Within r2SCAN, Sc2IrSn (P4/mmm) is found to have an imaginary dielectric function ε_2 (interband only) at 0.5 eV of 15, an imaginary dielectric function ε_2 (interband only) at 0.75 eV of 24, an imaginary dielectric function ε_2 (interband only) at 1 eV of 27, an imaginary dielectric function ε_2 (interband only) at 1.25 eV of 34, an imaginary dielectric function ε_2 (interband only) at 1.5 eV of 32 and an imaginary dielectric function ε_2 (interband only) at 2 eV of 21.
Within r2SCAN, AuSc2N (#63) is found to have an imaginary dielectric function ε_2 (interband only) at 3 eV of 8.0 and an imaginary dielectric function ε_2 (interband only) at 5 eV of 8.2.
Ir2ScY (#65) was studied in r2SCAN, where its imaginary dielectric function ε_2 (interband only) at 0.5 eV equals 104, its imaginary dielectric function ε_2 (interband only) at 0.75 eV equals 81, its imaginary dielectric function ε_2 (interband only) at 1 eV equals 48, its imaginary dielectric function ε_2 (interband only) at 1.25 eV equals 30, its imaginary dielectric function ε_2 (interband only) at 1.5 eV equals 19 and its imaginary dielectric function ε_2 (interband only) at 2 eV equals 9.1.
Within r2SCAN, PdYSi2 (#62) is found to have an imaginary dielectric function ε_2 (interband only) at 3 eV of 14 and an imaginary dielectric function ε_2 (interband only) at 5 eV of 8.5.
Mo6Ta (#12) was studied in r2SCAN, where its imaginary dielectric function ε_2 (interband only) at 0.5 eV equals 38, its imaginary dielectric function ε_2 (interband only) at 0.75 eV equals 24, its imaginary dielectric function ε_2 (interband only) at 1 eV equals 28, its imaginary dielectric function ε_2 (interband only) at 1.25 eV equals 31, its imaginary dielectric function ε_2 (interband only) at 1.5 eV equals 32 and its imaginary dielectric function ε_2 (interband only) at 2 eV equals 28.
PdIrBaGe2 (#119) was studied in r2SCAN, where its imaginary dielectric function ε_2 (interband only) at 0.5 eV equals 38, its imaginary dielectric function ε_2 (interband only) at 0.75 eV equals 28, its imaginary dielectric function ε_2 (interband only) at 1 eV equals 21, its imaginary dielectric function ε_2 (interband only) at 1.25 eV equals 21, its imaginary dielectric function ε_2 (interband only) at 1.5 eV equals 18 and its imaginary dielectric function ε_2 (interband only) at 2 eV equals 12.
ZnRhNiMn (#216) was studied in r2SCAN, where its imaginary dielectric function ε_2 (interband only) at 0.5 eV equals 28, its imaginary dielectric function ε_2 (interband only) at 0.75 eV equals 37, its imaginary dielectric function ε_2 (interband only) at 1 eV equals 32, its imaginary dielectric function ε_2 (interband only) at 1.25 eV equals 33, its imaginary dielectric function ε_2 (interband only) at 1.5 eV equals 29 and its imaginary dielectric function ε_2 (interband only) at 2 eV equals 18.
MgPd4Zn5 (P4/mmm) was studied in r2SCAN, where its imaginary dielectric function ε_2 (interband only) at 3 eV equals 7.1 and its imaginary dielectric function ε_2 (interband only) at 5 eV equals 6.2.
Within r2SCAN, GaNb4B (#124) is found to have an imaginary dielectric function ε_2 (interband only) at 3 eV of 18 and an imaginary dielectric function ε_2 (interband only) at 5 eV of 12.
Within r2SCAN, Zn4Pd3MgSr2 (#115) is found to have an imaginary dielectric function ε_2 (interband only) at 0.5 eV of 81, an imaginary dielectric function ε_2 (interband only) at 0.75 eV of 54, an imaginary dielectric function ε_2 (interband only) at 1 eV of 36, an imaginary dielectric function ε_2 (interband only) at 1.25 eV of 22, an imaginary dielectric function ε_2 (interband only) at 1.5 eV of 19 and an imaginary dielectric function ε_2 (interband only) at 2 eV of 10.
Within r2SCAN, In3Pd4La2 (#64) is found to have an imaginary dielectric function ε_2 (interband only) at 3 eV of 11 and an imaginary dielectric function ε_2 (interband only) at 5 eV of 7.2.
Within r2SCAN, Sc4Cu2ZnGa (R-3m) is found to have an imaginary dielectric function ε_2 (interband only) at 3 eV of 11 and an imaginary dielectric function ε_2 (interband only) at 5 eV of 9.7.